First-principles data

compound; space group; method; remark; result; measured
ilmenite sodium niobium oxide; -; HSE06@PBE; -; theoretical VBM–CBM gap 6.13 eV; NaNbO3 (Pbcm): band gap = 3.28 eV (approximate)
SnZnO2; P-6m2, hexagonal; DFT-PBEsol; doubtful: it includes the strain energy of another functional's geometry; formation energy per atom -0.92 eV per atom; -